DFT results

Calculations on ScNi4Cu (F-43m) with PBEsol yield a bulk modulus B of 178 GPa.
With SevenNet-l3i5 (machine-learned potential), we obtain for Cs2AuI (Fm-3m) a polycrystalline longitudinal sound velocity of 1.746 km/s, a shear sound speed (polycrystalline) of 0.839 km/s and a Debye temperature from elastic wave velocities of 78.16 K.
With HLE16, we obtain for Cr4MnCaSe8 (#216) (+1% uniaxial deformation along [111]) a magnetic moment per atom of 1.2 Bohr magnetons per atom.
Calculations on AlGa2MgBa (#119) with HSE06 yield a ΔHf of -0.4 eV per atom.